Simulation summary

Within rev-vdW-DF2, Mo(N(CH<sub>3</sub>)<sub>2</sub>)2* → Mo(N(CH<sub>3</sub>)<sub>2</sub>)* + N(CH<sub>3</sub>)<sub>2</sub>* on the Mo(321) surface (remark: this method missed its lab check) is found to have a forward activation barrier from the adsorbed reactant of 0.38 eV.

Within HSE06 (relaxed in HSE06), N on O's site in amorphous In-Ga-Zn oxide (In:Ga:Zn = 1:2:1) (at an O site originally bonded to Ga at 1.86 Å, In at 2.06 Å, In at 2.16 Å) (remark: a learned potential made the glass; not checked against measurements, and a related check on crystals missed; one site in one model; may include the glass's own relaxation) is found to have a donor ionization energy (1+/0) of 1.10 eV, a trap depth E<sub>c</sub> − E<sub>t</sub> (0/1−) of 0.79 eV, a trap level E<sub>t</sub> − E<sub>v</sub> (1+/1−) of 1.81 eV, a trap level E<sub>t</sub> − E<sub>v</sub> (1+/0) of 1.65 eV and an acceptor ionization energy (0/1−) of 1.96 eV.

One NO molecule in borophosphosilicate glass with three B and two P to 14 Si (modelled as Si28B6P4O75) was studied in r2SCAN+rVV10 (remark: not checked against measurements; the glass is a bond-switching model; the search can miss sites where the gas takes an electron or reacts), where its median E<sub>a</sub> for permeation (highest transition state on the easiest route through the glass vs. the free gas, n = 5 cells) equals 0.48 eV, its zero-point-corrected permeation barrier (maximum along the most favorable pathway through the glass, referenced to the isolated gas-phase species, median of 5 simulation cells) equals 0.52 eV, its median diffusion activation energy E<sub>D</sub> (5 cells, maximum along the most favourable pathway through the glass, measured from the most stable site) equals 0.82 eV and its zero-point-corrected migration barrier (maximum along the most favorable pathway through the glass, referenced to the deepest site, median of 5 simulation cells) equals 0.83 eV.

a freestanding Hf<sub>0.5</sub>Zr<sub>0.5</sub>O<sub>2</sub> membrane with (001) faces and 6 cation layers, derived from the polar oIII polymorph (Pca2_1) (polar axis c, Hf and Zr in alternate planes, 1×2 cell, with 2 × (OH⁻ added on the positive face and H⁺ added on the negative face), doped with 1 Ti for Hf per 53 Å² cell, dopants in the middle layers) was studied in PBEsol on r2SCAN+rVV10 geometries (remark: not checked against measurements; sensitive to the arrangement of H; its sign can depend on which middle layer the dopants took), where its change in vacuum-level offset upon doping (positive-polarization face minus negative-polarization face) equals 0.12 eV.

An O atom (neighbours Ga at 1.79 Å (which has 4 O), Ga at 1.88 Å (5 O), Zn at 2.01 Å (5 O)) in a-InGaZnO<sub>4</sub> obtained at a quenching rate of 270 K ps⁻¹ (defect-free melt-quenched model 4, after rearrangement to a lower-energy configuration, 1 eV broadening, energies calibrated against the measured peak of ZnO) was studied in LAK with a full core hole on r2SCAN geometries (remark: not checked against measurements; a learned potential made the glass), where its cross section at the 1st of 2 maxima in the O K-edge NEXAFS spectrum equals 1.25 Mb and its O K-edge XAS peak cross-section (peak 2 of 2) equals 0.63 Mb.

Within rev-vdW-DF2//r2SCAN+rVV10, the reaction O-[C6H12BO2]* + MoCl5 → O-MoCl4* + [C6H12BO2]Cl at a full inhibitor layer of pinacolborane (bound by HBpin + H* → BC6H12O2* + H2; 2.8 per nm²) on a-SiO<sub>2</sub> (4.1 OH/nm²) (simulation cell cross-section 1.45 nm²) (remark: not checked against measurements; one patch of a glass that a learned potential made; the reference layer relaxed to a lower form; the slab has a lower form) is found to have an energy of the transition state with respect to the separated reactants of 1.60 eV, an activation energy from the adsorbed state of 2.18 eV, a reaction energy to the adsorbed products, relative to the separated reactants of 0.95 eV and a ΔE, separated reactants → separated products of 0.59 eV.

The reaction AlMe2(OiPr) → AlMe(OiPr)* + Me* (AlMe2(OiPr) = isopropoxodimethylaluminium) at a full inhibitor layer of bis(dimethylamino)dimethylsilane (bound by SiMe2(NMe2)2 → SiC6H17N2* + ½ H2; 1.9 per nm²) on bare ruthenium(0001) (1.57 nm² periodic slab, gas held at 10 Pa) was studied in transition-state theory on r2SCAN+rVV10 (remark: not checked against measurements; from a constrained structure, not a true saddle; the inhibitors move aside, over an unknown barrier; the product can fall back, so it assumes a further step that takes 1 s; the top may be a constrained point on the way into the layer; with estimated vibrations), where its common logarithm of the net per-site reaction rate in s⁻¹ at 150 °C, competition from other reactions ignored equals -0.8, its common logarithm of the net per-site reaction rate in s⁻¹ at 250 °C, competition from other reactions ignored equals -3.5 and its common logarithm of the net per-site reaction rate in s⁻¹ at 350 °C, competition from other reactions ignored equals -5.4.

The reaction Cl* + H* → HCl(g) (recombinative desorption) at two neighbouring top atoms (Si-Cl and Si-H) on otherwise hydrogen-terminated Si(111) surface (periodic surface cell, 1.15 nm²) was studied in r2SCAN+rVV10 (remark: the saddle may be that of another motion), where its transition-state interatomic distance of the Cl–H bond made in the reaction equals 1.29 Å, its transition-state interatomic distance of the Si–H bond broken in the reaction equals 4.59 Å, its transition-state interatomic distance of the Si–Cl bond broken in the reaction equals 2.65 Å and its lower limit of the transition-state imaginary frequency equals 197 cm⁻¹.

Within DD-PBE0, a peroxide center from intrinsic hole trapping in amorphous In<sub>2</sub>O<sub>3</sub> (q = +2) (on atoms within a few Å of an O site at the VBM, initial O–In bond lengths 2.06, 2.10 and 2.12 Å, E<sub>F</sub> at the CBM, relative to the pristine film) (remark: a learned potential made the glass; not checked against measurements, and a related check on crystals missed; one site in one model; includes a lasting rearrangement of the glass) is found to have a defect formation energy E^f[X^q] for q = +2 of 2.60 eV.

defect complex V_O + 2 H near the heterointerface of an amorphous HfO<sub>2</sub> film on amorphous InGa<sub>3</sub>Zn<sub>2</sub>O<sub>8</sub> (0.1 Å into the a-HfO<sub>2</sub> from interface 2) was studied in r²SCAN (remark: one site in one model; one charge is only metastable; the passivant doesn't stay bonded at the defect; includes a wider rearrangement of the stack; the same calculation in HSE06 missed its lab check), where its (+4/+3) charge transition level above the VBM of amorphous InGa<sub>3</sub>Zn<sub>2</sub>O<sub>8</sub> equals 3.42 eV.

Within CCSD(T)//ωB97X-D3(BJ), gaseous MoF3Cl3 (name: trichlorotrifluoromolybdenum) (remark: not checked against measurements; a large triples correction) is found to have a vertical electron affinity of 4.43 eV, an adiabatic electron affinity (AEA) of 4.77 eV and a VDE of the anion of 4.90 eV.

Within PBE0-D3(BJ)//ωB97X-D3(BJ), the reaction POI<sub>2</sub>(g) → PI<sub>2</sub>(g) + O(g) (remark: not checked against measurements) is found to have a BDE(0 K) of 4.80 eV.

Within r2SCAN+rVV10, wurtzite ZnO with Na on 8.33% of the cation sites and In on 8.33% of the cation sites (stress-free, one quasi-random Zn40Na4In4O48 cell) (remark: not checked against measurements) is found to have a longitudinal wave velocity along the c axis at constant electric displacement of 5.95 km/s.

L12 Al3Zr(111) with 7.8 O atoms per nm², deposited at random and annealed (configurational average (2 samples), supercell area A = 116 Å²) was studied in r²SCAN (remark: not checked against measurements; a wider cell would probably scatter more), where its fraction of reflected electrons with conserved in-plane wavevector equals 0.54 and its electron interband reflection coefficient equals 0.23.

Within PBEsol, Gd,Ge-codoped t-Hf<sub>0.5</sub>Zr<sub>0.5</sub>O<sub>2</sub> (P42/nmc) with 12.5% Gd and 6.25% Ge on the cation sublattice and 3.12% of O sites vacant for charge compensation (fully relaxed Hf<sub>13</sub>Zr<sub>13</sub>Gd<sub>4</sub>Ge<sub>2</sub>O<sub>62</sub> supercell, one special quasi-random structure) (remark: not checked against measurements; 4f levels left out) is found to have a calculated band gap (counting any defect levels) of 3.9 eV.

Within HISS, hydrogen interstitial defect in amorphous In-Ga-Zn oxide of metal composition In:Ga:Zn = 2:1:2 (averaged over sites) (remark: a learned potential made the glass; not checked against measurements; leaves out levels buried in the valence band, so may be too shallow; some of its traps are shallow in r2SCAN, and may ionise in a larger cell) is found to have a filled Kohn-Sham defect level relative to the conduction band minimum (charge -1, as a hydroxyl beside two trapped electrons) of -1.14 eV.

Within rev-vdW-DF2, CH<sub>3</sub>N(CH)CH<sub>2</sub>(a) → CH<sub>3</sub>N(C)CH<sub>2</sub>(a) + H(a) on the Ir(111) facet is found to have a d(C–H) at the transition state for the bond being cleaved of 1.47 Å, a ν<sub>imag</sub> of the transition state (magnitude, slab frozen) of 851 cm⁻¹, a net Bader charge of the adsorbate at the transition state of -0.27 e and a ΔZPE‡ (forward) of -0.14 eV.

the gas-phase dissociative ionization e⁻ + InH3(AsH3) → InH3⁺ (as loosely held pieces) + AsH3 + 2 e⁻ was studied in B2GP-PLYP-D3(BJ)//ωB97X-D3(BJ) (remark: not checked against measurements), where its thermodynamic threshold energy at 0 K equals 9.86 eV.

Interstitial Ta in monoclinic HfO2 in P21/c (net spin 1 μB at charge +4 and 0 μB at charge +3) was studied in HSE06 (remark: the spin is unsure; an unsure charge correction), where its trap level E<sub>t</sub> − E<sub>v</sub> (4+/3+) equals 3.08 eV and its trap depth E<sub>c</sub> − E<sub>t</sub> (4+/3+) equals 2.64 eV.

the aqueous conversion of [Ni(NH3)3(H2O)3]²⁺ (octahedral, triplet) to [Ni(NH3)3(H2O)2]²⁺ (square pyramidal, triplet) (balanced by liquid water) was studied in ωB97M-V/SMD//B3LYP-D4 with no outer waters (remark: not checked against measurements), where its standard Gibbs free energy change at 25 °C equals 22.2 kJ/mol.

Within HSE06 on r2SCAN geometries, Ni migration by the vacancy mechanism in TaN in P-6m2 (on N's site, paired with a vacancy of N) (remark: not checked against measurements; a hybrid on so coarse a k-mesh is unreliable in a metal; activation energies built on it missed their lab check) is found to have a barrier to migration parallel to the (001) plane of 3.56 eV.

the aqueous-phase reaction HCl + Si(CH<sub>3</sub>)<sub>3</sub>(OSi(OH)<sub>3</sub>) → SiCl(CH<sub>3</sub>)<sub>3</sub> + Si(OH)<sub>4</sub> (un-ionized molecules at 1 M in pure water, without explicit solvation) was studied in r2SCAN-D4/SMD//B3LYP-D4 (remark: checked against only a few measurements), where its Gibbs free energy of reaction at 25 °C equals -9.6 kJ/mol.

Within transition-state theory with Eckart tunneling on PBE0-D3(BJ)//ωB97X-D3(BJ), GeH<sub>4</sub> + HI → GeH<sub>3</sub>I + H<sub>2</sub> (gas-phase protonolysis) (remark: the same calculation in ωB97M-V missed its lab check on rates) is found to have a log10 k at 100 °C (high-pressure limit, k in cm³ molecule⁻¹ s⁻¹) of -32.5, a log10 k at 200 °C (high-pressure limit, k in cm³ molecule⁻¹ s⁻¹) of -28.1, a log10 k at 300 °C (high-pressure limit, k in cm³ molecule⁻¹ s⁻¹) of -25.1 and a log10 k at 400 °C (high-pressure limit, k in cm³ molecule⁻¹ s⁻¹) of -23.0.

Within transition-state theory on HSE06-D3(BJ)//r2SCAN+rVV10 with a CCSD(T) cluster correction, the reaction SnH4(g) + H* → SnH3* + H2(g) (exchange with a surface group; the two bonds swap partners) at a surface Ge atom on Ge(111)-H surface (periodic surface cell, 1.25 nm²) (remark: not checked against measurements) is found to have a log₁₀ of the rate of crossing the barrier from the gas, per free site, in s⁻¹, at p = 1 Torr and T = 300 °C of -12.2, a log₁₀ of the rate of crossing the barrier from the gas, per free site, in s⁻¹, at p = 1 Torr and T = 400 °C of -9.8, a log₁₀ of the rate of crossing the barrier from the gas, per free site, in s⁻¹, at p = 1 Torr and T = 500 °C of -8.1, a log10(k/s⁻¹) from the adsorbed state at 300 °C of -4.7, a log10(k/s⁻¹) from the adsorbed state at 400 °C of -2.2 and a log10(k/s⁻¹) from the adsorbed state at 500 °C of -0.3.